1. MnRhSi [Pnma]: r2SCAN largest atomic moment 3.76 μB, magnetisation 1.07 T, size of the spin polarisation at Fermi level 7 %, lead of parallel spins over the best other order 4 meV per magnetic atom
2. Li3CrCl6 [C2/m]: r2SCAN+U (remark: the magnetic order is undecided) largest atomic moment 2.75 μB, magnetisation 0.17 T, lead of parallel spins over the best other order 0.0 meV per magnetic atom
3. Fe10N9 [P-4m2, tetragonal]: r2SCAN largest atomic moment 3.14 μB, magnetisation 0.00 T, size of the spin polarisation at Fermi level 0.0 %, lead of parallel spins over the best other order -524 meV per magnetic atom
4. Mn3O5 [P2/m, monoclinic]: r2SCAN+U largest atomic moment 3.22 μB, magnetisation 0.00 T, lead of parallel spins over the best other order -18 meV per magnetic atom
5. Cs2SrMn4As4 [I4/mmm]: r2SCAN+rVV10 largest atomic moment 3.94 μB, magnetisation 0.00 T, lead of parallel spins over the best other order -407 meV per magnetic atom
6. CsMnO4Te [C2/m, monoclinic]: r2SCAN+U largest atomic moment 3.21 μB, magnetisation 0.00 T, lead of parallel spins over the best other order -36 meV per magnetic atom
7. Ag4CoO4 [P42/nmc, tetragonal]: r2SCAN (remark: the magnetic order is undecided) largest atomic moment 2.88 μB, magnetisation 0.32 T, size of the spin polarisation at Fermi level 73 %, lead of parallel spins over the best other order 0.4 meV per magnetic atom
8. Br3CoRb [Pm-3m, cubic]: r2SCAN+U largest atomic moment 2.64 μB, magnetisation 0.00 T, lead of parallel spins over the best other order -84 meV per magnetic atom [measured: Br3CoRb (P63/mmc): ordered moment 3.4 μB (for Co, 4.4 K)]
9. InMnSn [P4/nmm, tetragonal]: PBE largest atomic moment 3.36 μB, magnetisation 0.00 T, size of the spin polarisation at Fermi level 0.0 %, lead of parallel spins over the best other order -40 meV per magnetic atom
10. MgFeNi6C [F-43m]: r2SCAN largest atomic moment 3.44 μB, magnetisation 0.66 T, size of the spin polarisation at Fermi level 5 %, lead of parallel spins over the best other order 7 meV per magnetic atom
11. Mn2O4Sr [P21/m, monoclinic]: r2SCAN+rVV10 largest atomic moment 3.16 μB, magnetisation 0.00 T, lead of parallel spins over the best other order -90 meV per magnetic atom
12. C6Eu2FS [P3m1, trigonal]: r2SCAN largest atomic moment 6.75 μB, magnetisation 1.18 T, size of the spin polarisation at Fermi level 44 %, lead of parallel spins over the best other order 3 meV per magnetic atom
13. Li13N5Ni2 [P-3m1, trigonal]: r2SCAN largest atomic moment 0.68 μB, magnetisation 0.00 T, lead of parallel spins over the best other order -30 meV per magnetic atom
14. Ir2MnTi [Fm-3m, cubic]: PBE largest atomic moment 3.70 μB, magnetisation 0.97 T, size of the spin polarisation at Fermi level 20 %, lead of parallel spins over the best other order 23 meV per magnetic atom
15. FeBe5 [F-43m]: r2SCAN largest atomic moment 2.30 μB, magnetisation 0.00 T, size of the spin polarisation at Fermi level 0.0 %, lead of parallel spins over the best other order -63 meV per magnetic atom
16. F3LiMn3O2 [P-4m2, tetragonal]: r2SCAN+U largest atomic moment 4.13 μB, magnetisation 0.00 T, lead of parallel spins over the best other order -110 meV per magnetic atom